According to r2SCAN+U+rVV10, monoclinic K3VCl7 (Cm, no. 8) has a net spin moment of 0.09 μB per atom. According to r²SCAN, MnRuPtAl (F-43m) has a net spin moment of 0.00 μB per atom. At the r²SCAN level, Y2ScCBi (P4/mmm) shows a net spin moment of 0.00 μB per atom. According to r²SCAN, AgHg(CO3)2 (C2/c) has a net spin moment of 0.00 μB per atom. According to r²SCAN, orthorhombic TiMo3Mn2B4 (Amm2, no. 38) has a net spin moment of 0.00 μB per atom. According to r²SCAN, monoclinic ScCo3Zn9 (C2/m, no. 12) has a net spin moment of 0.31 μB per atom. At the r²SCAN level, tetragonal Cu6MnTaS8 (P-4m2, no. 115) shows a net spin moment of 0.00 μB per atom. At the r²SCAN level, cubic La5Fe3Al2 (I213, no. 199) shows a net spin moment of 0.00 μB per atom. At the r²SCAN level, cubic MgFeRhPt (F-43m, no. 216) shows a net spin moment of 1.10 μB per atom. According to r²SCAN, orthorhombic La5AgZn2 (Ibam, no. 72) has a net spin moment of 0.00 μB per atom. At the r2SCAN+rVV10 level, orthorhombic NpI2Cl3 (Imm2, no. 44) shows a net spin moment of 0.00 μB per atom. According to r²SCAN, tetragonal Ti3Nb2Pd (P4/mmm, no. 123) has a net spin moment of 0.00 μB per atom.